InCl3 adsorbed on TiN(111), with a full layer of NH in the places of the next N, coverage 1.08 per nm², intact / vdW-DF2 (remark: an idealized termination) / minimum In-N distance between adsorbate In and surface N: 2.29 Å